{"formula": "Ti/o-Hf0.5Zr0.5O2/Ti stack in short circuit ((001)-oriented Pca2_1 film, (0001)-oriented metal)", "case": "8 cation planes thick, ordered alloy, hcp Ti strained to fit the film, abrupt single-domain model, polarization counted from cubic fluorite, polarized from bottom to top, with one O moved from the film's outermost layer into the electrode at the top interface, one per 79 Å², neutral cell", "xc": "r²SCAN+rVV10", "remark": "not checked against measurements; the film became distorted at an interface", "defect-to-bottom-electrode electron transfer (Bader, electrode atoms only)": -0.02, "defect-induced Bader electron gain of the top electrode's own atoms": -1.50, "Bader partial charge of the migrated O [e]": -1.49, "z-depth of the moved O relative to the electrode's first metal plane (positive into the electrode) [angstrom]": 1.10}
{"formula": "shorted metal-ferroelectric-metal structure of Pca2_1 Hf0.5Zr0.5O2(001) with O-terminated RuO2(100) as top and bottom electrodes", "case": "8 cation planes thick, ordered alloy, rutile RuO2 strained to fit the film, abrupt single-domain model, polarization counted from cubic fluorite, polarized from bottom to top, with one O moved from the film's outermost layer into the electrode at the top interface, one per 79 Å², neutral cell", "xc": "r²SCAN+rVV10", "remark": "not checked against measurements; the film became distorted at an interface", "defect-to-bottom-electrode electron transfer (Bader, electrode atoms only)": 0.09, "defect-induced Bader electron gain of the top electrode's own atoms": 0.06, "Bader partial charge of the migrated O [e]": -0.66, "z-depth of the moved O relative to the electrode's first metal plane (positive into the electrode) [angstrom]": 1.99}